DFT results

When chalcopyrite InAlAs2 (I-42d) is calculated with r²SCAN and r²SCAN+rVV10, the electronic contribution to the dielectric constant is 9.80, the ionic dielectric constant is 2.50, the n is 3.13, the birefringence δ is 0.037, the normal-incidence reflectivity from ε∞ is 0.266 and the αe is 17.9 Å³ per formula unit.
We ran r²SCAN and r²SCAN+rVV10 on BiSb3Se6 (No. 11) and found that its electronic contribution to the dielectric constant is 15.7, its ionic dielectric constant is 63.2, its n is 3.96, its birefringence δ is 0.798, its normal-incidence reflectivity from ε∞ is 0.356 and its αe is 56.3 Å³ per formula unit.